Within r2SCAN, LiNi (space group Pm-3m) is found to have a near-Fermi-level density of states (DOS, window half-width ≈ 0.2 eV) of 0.690 states/eV per atom.